DFT results

* GaAlP2 (R3m), (11-20) surface, 5.8 Å film: WC (remark: doubtful: it includes the strain energy of another functional's geometry) surface energy 1.03 J/m^2
* C11b PdTi2(1 0 0) slab, 6.2 Å thick: DFT (PBEsol) surface energy 2.27 J/m^2
* rutile HfO2 (P42/mnm), (001) surface, 11.2 Å film: DFT (PBEsol) surface energy 2.08 J/m^2
* ordered NaCl0.6Br0.4(1 0 0) slab (C2/m), 9.1 Å thick: MACE-MPA-0+D3(BJ) (machine-learned potential) surface energy 0.39 J/m^2
* Mg3Cd3S3Te2Se (P31m), (10-10) surface, 19.5 Å film: DFT (PBE) surface energy 0.24 J/m^2
* TaVC2(10-10) slab (R-3m), 4.4 Å thick: DFT (PBE) surface energy 3.51 J/m^2
* AlGa3N2P2(0 1 0) slab (Cm), 7.0 Å thick: PET-MAD-S 1.6+D3(BJ) (machine-learned potential) surface energy 1.10 J/m^2
* HfTi2CN2(0 1 0) slab (Immm), 8.9 Å thick: DFT (PBE) surface energy 1.32 J/m^2
* ordered Ta0.6Nb0.4(0 0 1) slab (C2/m), 5.1 Å thick: r²SCAN+rVV10 (remark: doubtful: it includes the strain energy of another functional's geometry) surface energy 2.82 J/m^2
* ordered Ga0.25In0.75As(11-20) slab (R3m), 6.5 Å thick: DFT (PBE) surface energy 0.48 J/m^2
* Al3YN4(1 0 0) slab (C2/m), 14.8 Å thick: DFT (PBE) surface energy 1.90 J/m^2
* WC-type vanadium(III) nitride(11-20) slab, 6.9 Å thick: PET-OMAD-S (machine-learned potential) surface energy 3.40 J/m^2